DFT results

Crystal	Symmetry	Functional	Result	measured
rubidium hexafluorotantalate(V) (RbTaF$_6$)	Fm-3m	hybrid DFT (HSE06)	calculated minimum direct band gap 8.81 eV	-
KAs4O6F	P6mm	hybrid DFT (HSE06)	calculated bandgap energy 4.08 eV	-
Nb$_3$S$_5$	Cm	DFT-PBE	mean atomic volume 18.4 Å³ per atom	-
Sr$_2$Sn	Pnma	DFT-PBE	density 4.21 g/cm3; formation energy with respect to competing phases -53 meV per atom; crystal binding energy relative to isolated atoms 2.76 eV per atom	density 4.29 g/cm³ (NiSiTi type, X-ray diffraction)
V$_2$Ir$_7$	Cmmm	DFT-PBE	incompressibility 322 GPa	-
Nb$_2$ReRu	Fm-3m	DFT-PBE	formation enthalpy -0.24 eV per atom	-
distrontium copper trioxide (Sr$_2$CuO$_3$)	Immm	DFT (r2SCAN)	formation enthalpy -2.32 eV per atom	-
U$_3$Pt$_3$Ga$_8$	Immm	DFT (r2SCAN)	density 11.85 g/cm3; formation energy with respect to competing phases 93 meV per atom; crystal binding energy relative to isolated atoms 4.59 eV per atom; density of states at the Fermi energy 0.72 per eV per atom	-
GaAl$_3$P$_4$	P2$_1$	r2SCANh	net magnetic moment μ 0.00 Bohr magnetons per atom	-
Mn$_5$PtGa$_3$	C2/m	DFT (r2SCAN)	density 8.60 g/cm3; crystal binding energy relative to isolated atoms 3.70 eV per atom; density of states at the Fermi energy 0.47 per eV per atom	-
ferric niobate (FeNbO$_4$)	C2/m	PET-OMat	thermal pressure coefficient at room temperature from a machine-learning potential 1.89 MPa/K	-
Rb$_2$ReF$_6$	P-3m1	DFT (r2SCAN)	maximum atomic magnetic moment μ$_{max}$ 1.47 Bohr magnetons; J$_s$ 0.00 T; E(lowest non-FM order) − E(FM) -1 meV per magnetic atom	-
TlLaOSe	R-3m	r2SCAN+rVV10	net magnetic moment μ 0.00 Bohr magnetons per atom	-
CoSbOF$_5$	P2/c	r2SCAN+U	density 4.69 g/cm3; formation energy with respect to competing phases 5 meV per atom	-
Na$_2$YCuSe$_3$	P2$_1$/m	hybrid DFT (HSE06)	mean atomic volume 22.9 Å³ per atom	-
Na2InNbO2	P-6m2	DFT (r2SCAN)	formation enthalpy -1.58 eV per atom	-